orthorhombic Zr₅Si₂Te₂ [Cmce, no. 64]; r2SCAN meta-GGA; Zr 4d contribution to N(EF) in states per eV per Zr atom 0.48; Si 3p contribution to N(EF) in states per eV per Si atom 0.062; Te 5s contribution to N(EF) in states per eV per Te atom 0.007; Te 5p contribution to N(EF) in states per eV per Te atom 0.072
orthorhombic MgAlB₄ [Immm, no. 71]; r2SCAN meta-GGA; Al 3p contribution to N(EF) in states per eV per Al atom 0.060; B 2p contribution to N(EF) in states per eV per B atom 0.14
NiCo3Te8 [R-3m]; r2SCAN+rVV10; Ni 3d contribution to N(EF) in states per eV per Ni atom 0.25; Co 3d contribution to N(EF) in states per eV per Co atom 0.44; Te 5s contribution to N(EF) in states per eV per Te atom 0.007; Te 5p contribution to N(EF) in states per eV per Te atom 0.37
rhombohedral NaV₃Br₈ [R3̄m, no. 166]; r2SCAN+U+rVV10; V 3d contribution to N(EF) in states per eV per V atom 1.08; Br 4p contribution to N(EF) in states per eV per Br atom 0.097
hexagonal Mo₄GaSnC₂ [P6̄m2, no. 187]; r2SCAN meta-GGA; Mo 4d contribution to N(EF) in states per eV per Mo atom 0.94; Ga 4s contribution to N(EF) in states per eV per Ga atom 0.035; Ga 4p contribution to N(EF) in states per eV per Ga atom 0.21; Sn 5s contribution to N(EF) in states per eV per Sn atom 0.060; Sn 5p contribution to N(EF) in states per eV per Sn atom 0.21; C 2p contribution to N(EF) in states per eV per C atom 0.12
trigonal BaSrPd₂P₂ [P3̄m1, no. 164]; r2SCAN meta-GGA; Ba 5d contribution to N(EF) in states per eV per Ba atom 0.21; Sr 4d contribution to N(EF) in states per eV per Sr atom 0.23; Pd 4d contribution to N(EF) in states per eV per Pd atom 0.46; P 3p contribution to N(EF) in states per eV per P atom 0.73
monoclinic Y₆MgAl₃ [P2₁/m, no. 11]; r2SCAN meta-GGA; Y 4d contribution to N(EF) in states per eV per Y atom 1.01; Al 3p contribution to N(EF) in states per eV per Al atom 0.36
orthorhombic Pd₅AuAl₆ [Cmmm, no. 65]; r2SCAN meta-GGA; Pd 4d contribution to N(EF) in states per eV per Pd atom 0.17; Au 5d contribution to N(EF) in states per eV per Au atom 0.083; Al 3p contribution to N(EF) in states per eV per Al atom 0.27
Am [Fm-3m]; r2SCAN meta-GGA; Am 6d contribution to N(EF) in states per eV per Am atom 0.60; Am 5f contribution to N(EF) in states per eV per Am atom 0.34
Sc4CoIr2 [R-3m]; r2SCAN meta-GGA; Sc 3d contribution to N(EF) in states per eV per Sc atom 0.52; Co 3d contribution to N(EF) in states per eV per Co atom 0.44; Ir 5d contribution to N(EF) in states per eV per Ir atom 0.13
monoclinic AgTi₂Te₄ [P2/m, no. 10]; r2SCAN+rVV10; Ag 4d contribution to N(EF) in states per eV per Ag atom 0.047; Ti 3d contribution to N(EF) in states per eV per Ti atom 1.35; Te 5s contribution to N(EF) in states per eV per Te atom 0.011; Te 5p contribution to N(EF) in states per eV per Te atom 0.15
tetragonal Sc₂IrPd₃Sn₄ [P4̄m2, no. 115]; r2SCAN meta-GGA; Sc 3d contribution to N(EF) in states per eV per Sc atom 1.29; Pd 4d contribution to N(EF) in states per eV per Pd atom 0.23; Ir 5d contribution to N(EF) in states per eV per Ir atom 0.73; Sn 5s contribution to N(EF) in states per eV per Sn atom 0.048; Sn 5p contribution to N(EF) in states per eV per Sn atom 0.40